First-principles data

Crystal	Symmetry	System	Functional	Remark	Result
Ga2O3 with an amorphous structure	-	O atom (bonded to 3 Ga; 3.24 Å from the defect) at interstitial H (charge -1; as H on metal; nearest metals Ga at 1.6 Å, Ga at 2.3 Å, Ga at 2.6 Å, Ga at 2.7 Å and Ga at 3.1 Å)	r2SCAN meta-GGA	such values missed their lab check; a learned potential made the glass; usually not the lowest form at this charge; includes a lasting rearrangement of the glass	¹⁷O quadrupolar coupling constant C_Q 6.53 MHz; ηQ 0.10
Ag-substituted IrSi(011) (Si-terminated, one Si → Ag, site depth 2.7 Å)	-	axes b < a < c	RPBE on rescaled rev-vdW-DF2 geometries	the same calculation in rev-vdW-DF2 missed its lab check on pure metals; reference state: a whole plane shifted sideways, so it may depend on the slab's size	energy of the impurity at this site relative to the same kind of site 4.5 Å deep (negative means more stable here) 0.00 eV
cubic boron nitride	-	point defect Ru_B, charge +1, no free-carrier scattering, 1e20 defects/cm³	PBEsol (partly with r2SCAN force constants) + T-matrix and Boltzmann transport	the same calculation in r2SCAN missed its lab check on dopants that give free carriers; from a small supercell, whose images affect the defect strongly	average phonon-defect scattering rate at 3 THz due to the mass difference only 1.8 ns⁻¹; average phonon-defect scattering rate at 4 THz due to the mass difference only 8.3 ns⁻¹; average phonon-defect scattering rate at 6 THz due to the mass difference only 240 ns⁻¹; average phonon-defect scattering rate at 8 THz due to the mass difference only 400 ns⁻¹; average phonon-defect scattering rate at 12 THz due to the mass difference only 72 ns⁻¹; average phonon-defect scattering rate at 16 THz due to the mass difference only 62 ns⁻¹
dangling bond of C3≡Si• type near the SiO2/4H-SiC(11-20) interface	-	0.8 Å into the 4H-SiC from interface 2, total charge +1, reaction: Si-H → bare Si + H in a nearby bond	HSE06 hybrid DFT	one path at one site in one model; this method missed its lab check	reverse energy barrier 0.35 eV
quartz (silica)	#154	point defect Pt_Si, net spin 1 μB at charge -1 and 0 μB at charge -2, in a metastable form at charge -2	HSE06 hybrid DFT	-	ΔQ (-1/-2) 3.10 amu^½ Å; peak atomic displacement for the -1/-2 charge-state pair 0.32 Å
amorphous In-Ga-Zn oxide (In:Ga:Zn = 1:3:6)	-	O atom (bonded to 1 In, 1 Ga and 2 Zn; 3.30 Å from the defect) at an O vacancy holding one H (charge -1; as H on metal; the missing O was bonded to 1 Ga and 3 Zn; nearest metals Ga at 1.7 Å, Zn at 2.0 Å, Zn at 2.7 Å, Zn at 3.1 Å and Zn at 3.2 Å)	r2SCAN meta-GGA	not checked against measurements; a learned potential made the glass; it may ionize in a larger cell; metals trap two of the electrons, and in HSE06 such forms are almost never as stable as charge +1; without the cell's charged background, about 0.2 eV higher per unit of positive charge; with the core hole its sign may differ	O 1s binding energy shift in the initial-state approximation, relative to the O mean in the pristine film 0.15 eV; initial-state oxygen 1s core-electron binding energy minus that of the same atom without the defect 0.20 eV
gas-phase reaction Si(NMe2)2 → Si(NMe2) + NMe2	-	-	a collision-limit estimate on ωB97M-V//PBE0-D3(BJ)	not checked against measurements	log10(k∞,max/s⁻¹) at 200 °C -19.2; log10(k∞,max/s⁻¹) at 300 °C -12.4; log10(k∞,max/s⁻¹) at 400 °C -7.7
hydroxyl-terminated α-Al2O3(0001) at a bridging OH coverage of 15.3 nm⁻²	-	surface Al atom (bonded to 5 O; 1.4 Å below the adsorbate-free surface's top heavy atom) beside the adsorbed product of the step OH* + EtSH → SEt* + H2O, coverage 0.73 per nm²	r2SCAN ΔSCF on r2SCAN+rVV10 geometries	its lab check passed, but had no case like this; its calibration, in a metal, may not carry over; the product may have lower forms	Al 2p3/2 BE (vs. E_vac of the adsorbate-free surface, one-point calibration to experiment) 77.94 eV
intermediate minimum on the reaction profile for Si–O scission by OH⁻ in the water-solvated SiO2 model cluster Si(OSiH3)(OH)F-OSiH3	-	3 further explicit waters, etchant at 1 mol/L, associative path; at this point: adduct	B3LYP-D4/C-PCM	-	Si-O bond distance (bond to the leaving group) 1.675 Å
wurtzite-type AlN with beryllium substituted on 4.17% and hafnium on 4.17% of the cation sites	-	stress-free, one quasi-random Al44Be2Hf2N48 cell	r2SCAN+rVV10	-	average Born effective charge of Al perpendicular to the c axis 2.55 e; mean Born effective charge of aluminum parallel to the c axis 2.71 e; average Born effective charge of Be perpendicular to the c axis 1.83 e; mean Born effective charge of beryllium parallel to the c axis 1.85 e; average Born effective charge of Hf perpendicular to the c axis 3.37 e; mean Born effective charge of hafnium parallel to the c axis 3.90 e
CH3C(CH)CH3/γ-TiAl(110) (Al-terminated)	-	-	RPBE//rev-vdW-DF2	the same calculation in rev-vdW-DF2 missed its lab check	ΔEf [CH4(g)/H2(g) reference] 4.39 eV
centrosymmetric orthorhombic (Pbcn) HfO2 with La dopants on 6.25% and W dopants on 3.12% of the metal sites	-	stress-free, one quasi-random Hf29La2WO64 cell	HSE06 on r2SCAN+rVV10 geometries	not checked against measurements	total energy difference with respect to the polar Pca2_1 polymorph -3.9 meV per formula unit